First-principles data

Task: estimate the HSE06 result for Cu2MgSiSe2S2 (Pmn21).
Answer: magnetization M 0.0 μB/atom

Q: What does HSE06 with independent particles, at long wavelengths give for CrVO4-type FePO4 (wavelength: 209)?
A: The static refractive index (HSE06, independent-particle approximation) is 1.86 and the HSE06 independent-particle birefringence in the long-wavelength limit is 0.140.
Experimentally, FePO4 (heterosite, Pnma) has a refractive index of 1.89 (at 589 nm, middle principal value, natural mineral, may contain Mn).

Q: What does r²SCAN+rVV10, from the optical spectrum give for Sr2Y3Te6 (C2/m)?
A: The free-carrier plasma energy is 2.54 eV.

Q: What does r²SCAN with independent particles and HSE06's gap give for perovskite KTaO3?
A: The Abbe number (ν_d) is 22.0, the spread of the absorption onset energy E_onset between polarisations is 0.00 eV, the high-frequency dielectric constant ε_∞ in the independent-particle approximation is 4.45, the maximum theoretical power conversion efficiency (PCE) of a solar absorber layer 500 nm thick is 0.0 % and the α at λ = 589 nm is 0.00 per μm.
In experiments on it, the electronic permittivity is 4.592.

Q: What does r2SCAN give for Nb5GaB2 (I4/mcm)?
A: The magnetization M is 0.0 μB/atom.

Task: estimate the r2SCAN result for a (110)-oriented Hf2Ga surface (I4/mcm).
Answer: surface energy per unit area 2.2 J/m^2

Task: estimate the r²SCAN+U result for PtCrSbO6 (P4_2nm).
Answer: formation energy from the elements -1.6 eV per atom

Task: estimate the r2SCAN result for SrCoAl4 (Pmma).
Answer: magnetization M 0.0 μB/atom